First-principles data

calcium monoaluminate (P2<sub>1</sub>/m, #11) by PBE0 => energy of formation -3.18 eV/atom; vs experiment: CaAl2O4 (P21/c): formation enthalpy -2327 kJ/mol (298 K)
ordered Mg<sub>0.2</sub>Hg<sub>0.8</sub>Te (I-4m2, #119) by DFT (r2SCAN) => energy of formation -0.37 eV/atom
TlBO3 (R-3c) by hybrid DFT (HSE06) => energy of formation -1.57 eV/atom
HfP<sub>4</sub>O<sub>12</sub> (Pbcn, #60) by DFT (r2SCAN) => energy of formation -2.55 eV/atom
NiIrSi (F-43m, #216) by DFT (r2SCAN) => energy of formation -0.58 eV/atom
YAlC (P4/nmm, #129) by DFT (r2SCAN) => energy of formation -0.43 eV/atom
ordered ZrI<sub>1.5</sub>Br<sub>0.5</sub> (Pmn2<sub>1</sub>, #31) by DFT (r2SCAN) => energy of formation -1.15 eV/atom
Y<sub>2</sub>Sc<sub>3</sub>Rh<sub>2</sub> (C2/c, #15) by DFT (r2SCAN) => energy of formation -0.61 eV/atom
CrSi<sub>8</sub>As<sub>7</sub>S<sub>8</sub> (P1, #1) by r2SCAN+rVV10 => energy of formation -0.30 eV/atom
Mg<sub>2</sub>Mn<sub>2</sub>Nb<sub>2</sub>O<sub>9</sub> (P-3c1, #165) by hybrid DFT (HSE06) => energy of formation -2.61 eV/atom
lithium monoarsenide (P2<sub>1</sub>/c, #14) by DFT (r2SCAN) => energy of formation -0.58 eV/atom
Zr<sub>4</sub>N<sub>5</sub> (C2/m, #12) by DFT (r2SCAN) => energy of formation -1.85 eV/atom